Calculated properties

1. gas-phase reaction AuMe3(vtms) → AuMe3 + SiMe3(vinyl), vtms: vinyltrimethylsilane: a collision-limit estimate on PBE0-D3(BJ) (remark: not checked against measurements) log10 of the upper-bound first-order rate constant (s⁻¹) in the high-pressure limit at 200 °C 10.5, log10 of the upper-bound first-order rate constant (s⁻¹) in the high-pressure limit at 300 °C 12.1
2. the gas-phase reaction AlBr3(NHMe2) → AlBr3 + HNMe2: a collision-limit estimate on PBE0-D3(BJ) (remark: not checked against measurements) log10 of the upper-bound first-order rate constant (s⁻¹) in the high-pressure limit at 200 °C -0.7, log10 of the upper-bound first-order rate constant (s⁻¹) in the high-pressure limit at 300 °C 2.7, log10 of the upper-bound first-order rate constant (s⁻¹) in the high-pressure limit at 400 °C 5.0
3. gas-phase reaction Co(MeCp)(C2H4)2 → Co(MeCp)(C2H4) + C2H4: a collision-limit estimate on CCSD(T)//PBE0-D3(BJ) (remark: not checked against measurements; a large T1 diagnostic) log10 of the upper-bound first-order rate constant (s⁻¹) in the high-pressure limit at 200 °C 7.2, log10 of the upper-bound first-order rate constant (s⁻¹) in the high-pressure limit at 300 °C 9.4, log10 of the upper-bound first-order rate constant (s⁻¹) in the high-pressure limit at 400 °C 10.9
4. gas-phase reaction CuCl(NCMe) → CuCl + MeCN, NCMe: acetonitrile: a collision-limit estimate on r²SCAN-D4//PBE0-D3(BJ) (remark: not checked against measurements) log10 of the upper-bound first-order rate constant (s⁻¹) in the high-pressure limit at 200 °C -4.8, log10 of the upper-bound first-order rate constant (s⁻¹) in the high-pressure limit at 300 °C -0.9, log10 of the upper-bound first-order rate constant (s⁻¹) in the high-pressure limit at 400 °C 1.8
5. gas-phase reaction Mo(OH)5 → Mo(OH)4 + OH: a collision-limit estimate on PBE0-D3(BJ) (remark: not checked against measurements) log10 of the upper-bound first-order rate constant (s⁻¹) in the high-pressure limit at 200 °C -19.2, log10 of the upper-bound first-order rate constant (s⁻¹) in the high-pressure limit at 300 °C -12.5, log10 of the upper-bound first-order rate constant (s⁻¹) in the high-pressure limit at 400 °C -7.9
6. gas-phase reaction NH2Cl → NHCl + H: a collision-limit estimate on PBE0-D3(BJ) (remark: not checked against measurements) log10 of the upper-bound first-order rate constant (s⁻¹) in the high-pressure limit at 200 °C -23.9, log10 of the upper-bound first-order rate constant (s⁻¹) in the high-pressure limit at 300 °C -16.8, log10 of the upper-bound first-order rate constant (s⁻¹) in the high-pressure limit at 400 °C -11.8
7. gas-phase reaction Pt(CO)3(PMe3) → Pt(CO)3 + PMe3: a collision-limit estimate on r²SCAN-D4//PBE0-D3(BJ) (remark: not checked against measurements) log10 of the upper-bound first-order rate constant (s⁻¹) in the high-pressure limit at 200 °C 5.1, log10 of the upper-bound first-order rate constant (s⁻¹) in the high-pressure limit at 300 °C 7.5, log10 of the upper-bound first-order rate constant (s⁻¹) in the high-pressure limit at 400 °C 9.2
8. gas-phase reaction Pd(allyl)2 → Pd(allyl) + allyl: a collision-limit estimate on ωB97M-V//PBE0-D3(BJ) (remark: not checked against measurements; unsure, as CCSD(T) disagrees) log10 of the upper-bound first-order rate constant (s⁻¹) in the high-pressure limit at 200 °C -10.7, log10 of the upper-bound first-order rate constant (s⁻¹) in the high-pressure limit at 300 °C -5.3, log10 of the upper-bound first-order rate constant (s⁻¹) in the high-pressure limit at 400 °C -1.5
9. gas-phase reaction [SrF2]2 → 2 SrF2: a collision-limit estimate on PBE0-D3(BJ) (remark: not checked against measurements) log10 of the upper-bound first-order rate constant (s⁻¹) in the high-pressure limit at 200 °C -10.2, log10 of the upper-bound first-order rate constant (s⁻¹) in the high-pressure limit at 300 °C -5.3, log10 of the upper-bound first-order rate constant (s⁻¹) in the high-pressure limit at 400 °C -1.8
10. gas-phase reaction [Sc(OEt)3]2 → 2 Sc(OEt)3: a collision-limit estimate on ωB97M(2)//PBE0-D3(BJ) (remark: not checked against measurements) log10 of the upper-bound first-order rate constant (s⁻¹) in the high-pressure limit at 200 °C -7.4, log10 of the upper-bound first-order rate constant (s⁻¹) in the high-pressure limit at 300 °C -2.0, log10 of the upper-bound first-order rate constant (s⁻¹) in the high-pressure limit at 400 °C 1.8
11. gas-phase reaction [GaH2(NH2)]2 → 2 GaH2(NH2): a collision-limit estimate on ωB97M-V//PBE0-D3(BJ) (remark: not checked against measurements) log10 of the upper-bound first-order rate constant (s⁻¹) in the high-pressure limit at 200 °C -1.0, log10 of the upper-bound first-order rate constant (s⁻¹) in the high-pressure limit at 300 °C 2.6, log10 of the upper-bound first-order rate constant (s⁻¹) in the high-pressure limit at 400 °C 5.0
12. gas-phase reaction Co(dmap)3 → Co(dmap)2 + dmap, dmap: 1-dimethylamino-2-propoxo: a collision-limit estimate on PBE0-D3(BJ) (remark: not checked against measurements; a ground state's spin is unsure) log10 of the upper-bound first-order rate constant (s⁻¹) in the high-pressure limit at 200 °C 4.5, log10 of the upper-bound first-order rate constant (s⁻¹) in the high-pressure limit at 300 °C 7.4, log10 of the upper-bound first-order rate constant (s⁻¹) in the high-pressure limit at 400 °C 9.4